Simulation summary

* Ge5Si2C [P3m1], +1% (0001) biaxial strain: GFN1-xTB (tight binding) density of electronic states g(E) within roughly 0.2 eV on either side of the Fermi level 0.171 states/eV per atom, strain energy 2.399 meV/atom, average in-plane stress (tensile positive) 1.726 GPa
* NiPdPtFe9 [Amm2], -1.5% (100) biaxial strain: GGA-PBEsol density of electronic states g(E) within roughly 0.4 eV on either side of the Fermi level 1.178 states/eV per atom, spin polarisation in the vicinity of the Fermi level -33.86 %, largest local spin magnetic moment μ_spin 2.583 μB, average in-plane stress (tensile positive) -1.803 GPa
* ZnCdSe2 [P63mc]: GGA-PBE volume per atom 26.7 Å³/atom
* HfAl2CaO6 [Imm2], under 8 GPa pressure: GGA-PBE lattice parameter a 5.186 Å, lattice constant b 7.352 Å, c 5.125 Å, theoretical density 6.264 g/cc, mean NN distance 1.926 Å, shortest Ca–neighbor distance in the first coordination shell 2.179 Å
* BaSb2O6 [P-31m], +2.4% biaxial strain in the (0001) plane: GGA-PBE strain energy 13.63 meV/atom, average in-plane stress (tensile positive) 5.454 GPa
* Ba2FeNbO6 [Amm2], spins alternating (100) planes: GGA-PBEsol magnetic moment per atom 0.00 μ_B/atom
* PdMn [C2/m]: GGA-PBEsol magnetic moment per atom 0.00 μ_B/atom
* NbTa2CN2 [Pm], [010] axis strained uniaxially by +2.25%: GGA-PBE volume per atom 12.0 Å³/atom
* NbRuO4 [Cmmm], +2.25% shear, axes [001] and [010]: GGA-PBE magnetic moment per atom 0.17 μ_B/atom
* Ga2YN3 [P21/m]: PET-OMat-S (machine-learned potential) volume per atom 13.4 Å³/atom
* L12 ZnCu3: GGA-PBE (remark: doubtful) density of electronic states g(E) within roughly 0.2 eV on either side of the Fermi level 0.289 states/eV per atom
* Al3Sc5N8 [P2/m], Pm configuration, 54% heteroatomic pairs: MACE-MPA-0 (machine-learned potential) B0 171 GPa